DFT results

Compound, Symmetry, Case, lab value, Method, Remark, Surface energy [J/m²]
MgLiBi(110) surface, #216, 11.6 Å film, -, DFT-PBE, "doubtful: the cells may differ in a second way, such as a distortion that only some of them made, so their differences needn't come from the stated change", 0.04
B3PAsSb(11-20) surface, #156, 6.8 Å film, -, DFT (LDA), -, 1.52
Ga2PSb(11-20) surface, #160, 8.3 Å film, -, DFT-PBE, -, 0.42
FeNiB2(010) surface, #38, 4.3 Å film, -, DFT-PBEsol, -, 3.38
Cu3In2AlO6(100) surface, #12, 14.1 Å film, -, PBE+U+D3(BJ), -, 2.06
WGeSi(110) surface, #107, 9.2 Å film, -, DFT-PBE, doubtful: it includes the strain energy of another functional's geometry, 1.91
Y2O3, R-3c, "(0001) surface, 5.0 Å film", "Y2O3 (cubic, Ia-3): mean surface energy = 1.66 J/m² (surface enthalpy)", WC, doubtful: it includes the strain energy of another functional's geometry, 1.48
Ru3Ni(110) surface, #36, 4.5 Å film, -, DFT-PBE, -, 2.95
FeSi-type ruthenium monosilicide(001) surface, #198, 7.0 Å film, -, DFT-PBEsol, -, 2.45
Cs2PdC2(11-20) surface, #164, 11.5 Å film, -, DFT-PBE, -, 0.22
KAg3Se2(110) surface, #12, 12.7 Å film, -, SevenNet-l3i5 (machine-learned potential), -, 0.20
SrCaGe(001) surface, #62, 9.2 Å film, -, DFT-PBE, -, 0.59
Ga2AlP3(100) surface, #119, 5.8 Å film, -, PBE+D3(BJ), doubtful: it includes the strain energy of another functional's geometry, 1.12
Ta2NbC3(10-10) surface, #164, 10.9 Å film, -, rev-vdW-DF2, doubtful: it includes the strain energy of another functional's geometry, 3.81
wurtzite AlAs, P63mc, "(10-10) surface, 6.9 Å film", -, PET-MAD-S 1.6 (machine-learned potential), -, 0.73
HfMoSi(001) surface, #62, 4.1 Å film, -, PET-OMAD-S (machine-learned potential), -, 2.58
CoCuSn2(11-20) surface, #164, 8.0 Å film, -, DFT (LDA), doubtful: it includes the strain energy of another functional's geometry, 1.59
Fe4CoNi2, R-3m, "(0001) surface, 17.2 Å film", -, MEAM (force field), -, 2.38
Ag4WO4, I4/mmm, "(001) surface, 9.7 Å film", -, DFT (LDA), -, 0.36
PdHfO3, R-3, "(11-20) surface, 8.2 Å film", -, PET-OMat-S (machine-learned potential), "doubtful: the cells may differ in a second way, such as a distortion that only some of them made, so their differences needn't come from the stated change", 0.31
ZrCuSiP(100) surface, #129, 3.6 Å film, -, DFT-PBEsol, -, 1.83
NbCo3(0001) surface, #194, 4.1 Å film, -, SevenNet-0 (machine-learned potential), -, 1.80
ZrPtSi2, Pmn21, "(100) surface, 6.1 Å film", -, MACE-MPA-0 (machine-learned potential), -, 1.22
Sc3Al(111) surface, #221, 5.1 Å film, -, PET-OMat-S (machine-learned potential), -, 1.15
HgTe, P3221, "(10-10) surface, 6.8 Å film", -, DFT-PBE, -, 0.17
NbWO4(100) surface, #65, 14.1 Å film, -, PET-OMAD-S (machine-learned potential), -, 1.56
Y2BiO2, I4/mmm, "(100) surface, 7.8 Å film", -, DFT-PBE, -, 0.89
monoclinic wolframite scandium niobate(001) surface, -, 5.1 Å film, -, DFT-PBEsol, -, 1.18
KO3Br(11-20) surface, #160, 9.1 Å film, -, DFT-PBEsol, doubtful: it includes the strain energy of another functional's geometry, 0.21
Hg6SeTe5(010) surface, #8, 13.7 Å film, -, DFT-PBEsol, -, 0.19
TiMoSi2(100) surface, #31, 7.9 Å film, -, DFT-r2SCAN, doubtful: it includes the strain energy of another functional's geometry, 2.00
ScTaPt2(010) surface, #38, 8.7 Å film, -, DFT-PBE, doubtful: it includes the strain energy of another functional's geometry, 1.61